Within r2SCAN, Pt3IrSi4 (space group Pm) is found to have an imaginary part of the interband dielectric function at 3 eV of 16 and an imaginary part of the interband dielectric function at 5 eV of 14. TcCs2Cl2F4 (space group C2/m) was studied in HSE06, where its calculated smallest direct band-gap energy Eg,dir equals 3.92 eV. Y2NiIrZn (space group Imm2) was studied in r2SCAN, where its C11 equals 170 GPa, its C12 equals 87.2 GPa, its C13 equals 94.9 GPa, its C22 equals 167 GPa, its C23 equals 67.6 GPa and its C33 equals 168 GPa. Within r²SCAN+rVV10 shifted to the HSE06 gap, C14H24N2O16S2 (space group P-1) is found to have an index of refraction at 15° to the a-axis for a wavelength of 589 nm of 1.54, an index of refraction at 18° to the b-axis for a wavelength of 589 nm of 1.79 and a refractive index at 30° from [001] at a wavelength of 589 nm of 1.87. Within r²SCAN+rVV10 shifted to the HSE06 gap, C10H6O4 (space group P21/c) is found to have a refractive index in the long-wavelength limit of 1.99, an optical dielectric constant of 3.95, a n at 589 nm of 2.30, an optical birefringence (λ → ∞) of 0.789, a birefringence value (Δn) at λ = 589 nm of 1.395 and a threshold energy for direct absorption of 1 per micrometer of 2.54 eV. Within r2SCAN, AlZn2Mg6 (space group Immm) is found to have a plasma frequency ωp of 5.56 eV, a r.m.s. Fermi speed of 8.54 ×10⁵ m/s, an interconnect figure of merit ρλ of 14.4 ×10⁻¹⁶ Ω m², a minimum plasma frequency of 5.20 eV, a largest intraband plasma frequency of 5.83 eV and an electrical resistivity times electron mean free path (ρ·λ) for transport along the best axis of 13.0 ×10⁻¹⁶ Ω m². K3TiBr7 (space group Cm) was studied in HSE06, where its calculated E_gap equals 2.0 eV. PdIr2Cr (space group R-3m) was studied in r2SCAN, where its density of states at the Fermi energy including spin-orbit interaction equals 0.85 per eV per atom. Zn2NBr (space group Pna21) was studied in r2SCAN, where its bulk elastic modulus equals 50 GPa. Fe4TiZr2As4 (space group Pm) was studied in r2SCAN, where its 4s orbital population per As atom (occupied states) equals 1.6, its arsenic 4s band centre (filled states only, Fermi level at zero) equals -12.13 eV, its 4p orbital population per As atom (occupied states) equals 3.9 and its arsenic 4p band centre (filled states only, Fermi level at zero) equals -4.25 eV. Within r2SCAN, Au4Cs5F (space group I4) is found to have an average volume of cesium atoms by Bader partitioning of 39.8 Å^3, an average volume of gold atoms by Bader partitioning of 51.0 Å^3 and an average volume of fluorine atoms by Bader partitioning of 21.2 Å^3. AlPtPdLa (space group P-6m2) was studied in r2SCAN, where its La 5d partial density of states at the Fermi level per eV per La atom equals 0.59, its La 4f partial density of states at the Fermi level per eV per La atom equals 0.088, its Pd 4d partial density of states at the Fermi level per eV per Pd atom equals 0.13, its Pt 5d partial density of states at the Fermi level per eV per Pt atom equals 0.15 and its Al 3p partial density of states at the Fermi level per eV per Al atom equals 0.56.